DFT results

r2SCAN + Landauer transport predicts that Ti at the Σ3 (111)[1-10] symmetric tilt grain boundary (coherent twin) in fcc Ir (substituting for Ir, 5.21 solute atoms per nm²) (remark: this method missed its lab check on pure metals' clean boundaries; may not be converged) has a specific resistance added to the clean boundary's of 0.272 fΩ m², a specific resistance of 0.369 fΩ m², a mean electron reflection probability of 41.2 % and a Landauer conductance per area of 1.115 ×10¹⁵ S/m².
TASK on r2SCAN geometries gives niobium-doped SnO2 (P42/mnm) with [Nb_Sn] = 8.6×10²⁰ cm⁻³ (3.12% of that sublattice) (periodically doped with neutral impurities, r2SCAN cell parameters from before doping, excluding SOC) (remark: not checked against measurements; dopant states pin the Fermi level, so the carrier count is an estimate) a shift of the valence band edge on doping (aligned at the host's cores) of 0.003 eV, a spectral weight kept by the valence band edge of 99 %, a share of the valence band edge on Nb of 0.0 %, a spin splitting of the valence band edge (minority minus majority) of -0.006 eV, a shift of the conduction band edge on doping (aligned at the host's cores) of 0.107 eV and a spectral weight kept by the conduction band edge of 95 %.